Calculated properties

According to r²SCAN, the (210) surface of orthorhombic MoNiP (Pnma, orthorhombic) (no spin) has a work function of 4.8 eV.
According to r²SCAN, the (001) surface of MgZrBi (P4/nmm) has a work function of 3.8 eV.
According to r²SCAN, the (31-1) surface of Ta2Nb2C3 (C2/m) has a work function of 3.7 eV.
At the r²SCAN level, the (112) surface of Pd6CuTe (C2/m) shows a work function of 4.9 eV.
At the r²SCAN level, the (211) surface of tetragonal Ta4NiB (P4/nbm, tetragonal) (no spin) shows a work function of 4.5 eV.
At the r²SCAN level, the (0001) surface of rhombohedral Fe3GaN (R-3m, rhombohedral) shows a work function of 5.2 eV.
At the r²SCAN level, the (110) surface of orthorhombic Ti2Sn3 (Cmce, orthorhombic) shows a work function of 3.9 eV.
At the r²SCAN level, the (100) surface of A15 Mo3Pt (Pm-3n) shows a work function of 4.5 eV.